Computed values

ωB97M-V//r²SCAN+rVV10 run on α-cristobalite SiO2(101) with 4.9 single silanols per nm², etch step (*O)3SiF + FNO(g) → (*O)2SiF2 + *ONO (FNO breaking the Si-O back bond), 1.63 nm² cell (remark: r2SCAN+rVV10 missed its lab check on barriers; a lower path may exist) finished: E(TS) − E(adsorbed state) = 0.87 eV, saddle-point energy relative to the separated reactants = 0.41 eV, reverse barrier = 0.15 eV, overall barrier (largest rise from any state to a later one) = 0.87 eV
rev-vdW-DF2//r²SCAN+rVV10 run on Si(111), with one OH on each top Si atom, etch step (*Si)3Si(OH) + HF(g) → (*Si)3SiF + H2O(g) (HF replacing OH), 1.15 nm² cell (remark: r2SCAN+rVV10 missed its lab check on barriers) finished: E(TS) − E(adsorbed state) = 0.76 eV, saddle-point energy relative to the separated reactants = 0.00 eV, E_TS − E_products(ads) = 0.56 eV
RPBE//r²SCAN+rVV10 run on clean Co(0001), reaction Ta(NMe2)5 → Ta(NMe2)4* + NMe2* (Ta(NMe2)5 = pentakis(dimethylamido)tantalum), 0.84 nm² cell (remark: r2SCAN+rVV10 missed its lab check on barriers; crowded by its periodic images) finished: surface reaction barrier starting from the adsorbed state = 2.57 eV, ΔE‡ relative to the separated reactants = 3.23 eV
optB88-vdW//r²SCAN+rVV10 run on amorphous Al2O3 with 7.2 OH per nm², reaction [C5H7O2]* + Mo(C6H6)2 → [C5H7O2]Mo(C6H6)* + C6H6 at a full inhibitor layer of acetylacetone (enol) (bound by Hacac + OH* → C5H7O2* + H2O; 3.6 per nm²), less one molecule per cell,, 1.11 nm² cell (remark: not checked against measurements; a lower path may exist; an unconfirmed saddle; one patch of a glass that a learned potential made; the slab has a lower form) finished: surface reaction barrier starting from the adsorbed state = 2.16 eV
optB88-vdW//r²SCAN+rVV10 run on clean TiN(100) surface, reaction [C6H5S]* + Ru(EtCp)2 → EtCp* + [C6H5S]Ru(EtCp) (Ru(EtCp)2 = bis(ethylcyclopentadienyl)ruthenium) at a full inhibitor layer of benzenethiol (bound by PhSH → C6H5S* + ½ H2; 2.8 per nm²), less one molecule per cell,, 1.78 nm² cell (remark: not checked against measurements; a lower path may exist; from a constrained structure, not a true saddle; its electronic state is in doubt) finished: surface reaction barrier starting from the adsorbed state = 3.01 eV
r²SCAN+rVV10 run on hydroxylated monoclinic ZrO₂(1̄11) with 4.5 bridging OH/nm², reaction O-H* + Zr(NMe2)4 → O-Zr(NMe2)3* + HNMe2 (first ligand exchange), 1.33 nm² cell (remark: this method missed its lab check on barriers; a higher saddle may lie on the way; a lower path may exist) finished: barrier height referenced to the adsorbed state = 0.47 eV, ΔE_TS with reactants at infinite separation as reference = -2.60 eV, barrier for the back reaction of the adsorbed products = 0.75 eV, effective energy barrier including the desorption step (largest climb from any state to any later state) = 0.73 eV
r²SCAN+rVV10 run on a-Si₃N₄ surface bearing 4.3 NH₂ groups and 4.3 NH groups per nm², reaction NH2* + APTES → C9H22NO3Si* + NH3 (APTES = (3-aminopropyl)triethoxysilane), 1.16 nm² cell (remark: this method missed its lab check on barriers; crowded by its periodic images; its edge-sharing tetrahedra may be unusually reactive; one patch of a glass that a learned potential made; the slab has a lower form) finished: surface reaction barrier starting from the adsorbed state = 1.79 eV, ΔE‡ relative to the separated reactants = 0.42 eV
r²SCAN+rVV10 run on 2×1-reconstructed Si₀.₅Ge₀.₅(100) surface, one F per dimer atom, etch step (*Ge)(*Si)SiF2 + F(g) → (*Ge)SiF3 + *Si• (F• breaking the Si-Si back bond; once the site has reacted with 1 F2), at a site where one Si atom starts bonded to F at 1.59, F at 1.59, Si at 2.34, Ge at 2.38 Å, 1.22 nm² cell (remark: this method missed its lab check on barriers; no saddle was found; one random arrangement of the alloy; semilocal DFT tends to lower or remove radicals' barriers; the path was followed in a higher electronic state) finished: activation barrier relative to the initial state = 0.00 eV
optB88-vdW//r²SCAN+rVV10 run on H-capped germanium (100)-(2×1) surface, one H on each atom of the dimers, reaction GeH4 → GeH3* + H*, 1.28 nm² cell (remark: r2SCAN+rVV10 missed its lab check on barriers) finished: surface reaction barrier starting from the adsorbed state = 1.64 eV, ΔE‡ relative to the separated reactants = 1.38 eV
optB88-vdW//r²SCAN+rVV10 run on clean Ru(0001), reaction RuO4 → RuO3* + O* at a full inhibitor layer of methanesulfonic acid (bound by MeSO3H → CH3SO3* + ½ H2; 5.7 per nm²), less one molecule per cell,, 1.57 nm² cell (remark: not checked against measurements; from a constrained structure, not a true saddle; its electronic state is in doubt; the inhibitors move aside, over an unknown barrier) finished: surface reaction barrier starting from the adsorbed state = 0.81 eV
RPBE//r²SCAN+rVV10 run on clean W(110), reaction EtSH → C2H5S* + H* (by C-H scission; EtSH = ethanethiol), 1.13 nm² cell (remark: r2SCAN+rVV10 missed its lab check on barriers) finished: surface reaction barrier starting from the adsorbed state = 0.93 eV, ΔE‡ relative to the separated reactants = 0.04 eV